First-principles data

- Nb₂OF₈ in P2/c: r²SCAN+rVV10 heat of formation -3.29 eV atom⁻¹
- FrTiCl3 in C2/m: r²SCAN+U+rVV10 heat of formation -2.09 eV atom⁻¹
- La₄PtAu₃ in Pmm2: DFT-r2SCAN heat of formation -0.99 eV atom⁻¹
- Li2BaGeSeS3 in Cm: DFT-r2SCAN heat of formation -1.42 eV atom⁻¹